| Formula | Space group | Theory | Result | experiment |
|---|---|---|---|---|
| CsCl-type TiNi | - | r2SCAN0 | Ti spin magnetic moment m_s 0.65 μB; Ni spin magnetic moment m_s 1.33 μB | - |
| rhombohedral TiF3 | R-3c | r²SCAN | Ti spin magnetic moment m_s 0.73 μB | - |
| TiOBr | Pmmn | PBEsol | Ti spin magnetic moment m_s 0.00 μB | - |
| Pd2TiIn | Fm-3m | HSE06 | Ti spin magnetic moment m_s 0.65 μB | - |
| γ-TiAl | P4/mmm | optB88-vdW | Ti spin magnetic moment m_s 0.00 μB | - |
| half-Heusler TiCoSn | - | r²SCAN | Ti spin magnetic moment m_s 0.26 μB; Co spin magnetic moment m_s 1.16 μB | - |
| Ti₄Ni₂O | Fd3̄m | HSE06+D3 | Ti spin magnetic moment m_s 0.47 μB; Ni spin magnetic moment m_s 0.54 μB | - |
| half-Heusler TiCoSb | F4̄3m | r2SCAN+rVV10 | Ti spin magnetic moment m_s 0.00 μB; Co spin magnetic moment m_s 0.00 μB | - |
| GdFeO3-type YTiO₃ | - | B3LYP | Ti spin magnetic moment m_s 0.68 μB | ordered moment 0.77 μB (powder, for Ti, low temperature, neutron diffraction) |
| TiNiSb | F-43m | revTPSS | Ti spin magnetic moment m_s 0.00 μB | - |
| Ti2Ga | P63/mmc | AM05 | Ti spin magnetic moment m_s 0.00 μB | - |
| CdI2-type TiCl2 | P-3m1 | revPBE+D3 | Ti spin magnetic moment m_s 1.04 μB | - |
| Na₂Ti₂As₂O | I4/mmm | BLYP | Ti spin magnetic moment m_s 0.33 μB | - |
| Na2Ti2Sb2O | I4/mmm | r2SCAN0 | Ti spin magnetic moment m_s 0.79 μB | - |
| TiAu₂ | I4/mmm | HSE06+D3 | Ti spin magnetic moment m_s 0.72 μB | - |
| corundum-type Ti₂O₃ | R3̄c | BLYP | Ti spin magnetic moment m_s 0.00 μB | - |
| A15 Ti₃Ir | - | PBE0 | Ti spin magnetic moment m_s 0.45 μB | - |
| β-Ti₃Au | Pm3̄n | rVV10 | Ti spin magnetic moment m_s 0.00 μB | - |
| Ti₅Ge₃ | P6₃/mcm | optB88-vdW | Ti spin magnetic moment m_s 0.00 μB | - |
| C14 TiCr₂ | P6₃/mmc | revPBE | Ti spin magnetic moment m_s 0.00 μB; Cr spin magnetic moment m_s 0.00 μB | - |
| Magnéli phase Ti₄O₇ | - | MS2 | Ti spin magnetic moment m_s 0.34 μB | - |
| TiBr₂ | P3̄m1 | vdW-DF3-opt2 | Ti spin magnetic moment m_s 1.22 μB | - |